HSE06 on r²SCAN geometries run on amorphous InGaZnO4 of low density (4.75 g/cm³), Zn atom (bonded to 4 O at 1.92 to 2.04 Å), defect-free, quenched sample 4 (remark: such values missed their lab check; a learned potential made the glass) finished: QCC C_Q for Zn-67 = 28.6 MHz